hybrid DFT (HSE06) predicts that Sc$_{2}$TiAlC [P4/mmm, No. 123] (remark: doubtful: it includes the strain energy of another functional's geometry) has a formation energy of -0.68 eV atom⁻¹. rSCAN predicts that Hf$_{2}$Zr$_{3}$In [P4/mmm, No. 123] (remark: doubtful: it includes the strain energy of another functional's geometry) has a formation energy of -0.12 eV atom⁻¹. DFT (r2SCAN) gives CoZn$_{2}$Al$_{6}$ [P$\bar{6}$2m, No. 189] a formation energy of -0.10 eV atom⁻¹. DFT (r2SCAN) predicts that Li$_{3}$SbSe$_{2}$S$_{2}$ [Fmm2, No. 42] has a formation energy of -0.95 eV atom⁻¹. hybrid DFT (HSE06) gives Ge2Si2C [R3m] a formation energy of 0.41 eV atom⁻¹. DFT (PBEsol) predicts that Sc$_{2}$MnRu$_{2}$Sn [P$\bar{3}$m1, No. 164] has a formation energy of -0.37 eV atom⁻¹. r2SCAN+SOC gives Hf$_{5}$Sc$_{3}$In [Fmm2, No. 42] (remark: doubtful: it includes the strain energy of another functional's geometry) a formation energy of -0.04 eV atom⁻¹. DFT (PBEsol) predicts that TiWNiAl [F$\bar{4}$3m, No. 216] has a formation energy of -0.05 eV atom⁻¹. DFT (r2SCAN) gives Ti$_{3}$Ge [Pm$\bar{3}$m, No. 221] a formation energy of -0.43 eV atom⁻¹. SCAN gives Ca$_{3}$Cd$_{2}$Al [P4/mmm, No. 123] (remark: doubtful: it includes the strain energy of another functional's geometry) a formation energy of -0.35 eV atom⁻¹. r2SCAN+D3(BJ) gives ordered LiGeAs$_{0.75}$P$_{0.25}$ [R3m, No. 160] (remark: doubtful: it includes the strain energy of another functional's geometry) a formation energy of -0.36 eV atom⁻¹. DFT (PBEsol) gives CaBiO2Cl [Cmcm] a formation energy of -2.07 eV atom⁻¹.